DFT results

compound, symmetry, method, mean density of states in a window of roughly ±0.2 eV centred on E_F [states/eV per atom]
Hf2Zr3In, #123, DFT-LDA, 1.288